First-principles data

| Crystal | Space group | System | Theory | Remark | Result | experimental value |
|---|---|---|---|---|---|---|
| ZnSnO3 | R32 | cell parameters taken from CdSnO3 | DFT (PBE) | - | mean electron mass 0.12 m_e | - |
| ZnTe5 | Pmna | on the lattice of CdTe5 | DFT-LDA | doubtful | density of states within about 0.4 eV of the Fermi level 0.551 states/eV per atom | - |
| Cr3Si-type Nb3Sb | - | uniaxial [110] strain of -1% | DFT (PBE) | - | density 9.046 g/cm³; mean distance to the nearest neighbour 2.712 Å; shortest distance from Sb to its first shell of neighbours 2.936 Å; longest distance from Sb to its first shell of neighbours 2.957 Å; mean transverse strain 0.310 % | unstrained Nb3Sb (β-W, Pm-3n): density 9.126 g/cm³ |
| CoSbO4 | I-4m2 | biaxially strained by -1.6% in the (100) plane | DFT (PBE) | - | calculated band gap 0.00 eV | - |
| Pd2Na | P63/mmc | - | PET-MAD-S 1.6 (machine-learned potential) | without LO-TO splitting | top optical phonon 283 cm-1 | - |
| Cd2TeS | P4/mmm | - | SevenNet-l3i5 (machine-learned potential) | - | volume 25.0 Å³/atom | - |
| HgGeSe2 | Pmn21 | - | DFT (PBEsol) | - | longest distance from Se to its first shell of neighbours 3.110 Å | - |
| AuCu2Sn3 | Cm | +0.75% biaxial strain in the (001) plane | DFT (r2SCAN) | - | density of states within about 0.4 eV of the Fermi level 0.347 states/eV per atom; energy relative to the unstrained cell 0.848 meV/atom; mean in-plane stress, positive in tension 0.949 GPa | - |
| Fe3Ga3N4Cl4 | Imm2 | biaxially strained by +2.4% in the (001) plane | MACE-MPA-0 (machine-learned potential) | - | volume 15.4 Å³/atom | - |
| BaPbZr2O6 | Pmm2 | - | DFT (PBEsol) | doubtful | hole mass (harmonic mean over directions) 1.717 m_e | - |
| Ti5Nb | Pmm2 | - | DFT (PBEsol) | - | volume 16.7 Å³/atom | - |
| MgZnGe2O6 | Pmc21 | - | DFT (PBE) | doubtful | hole mass (harmonic mean over directions) 2.931 m_e | - |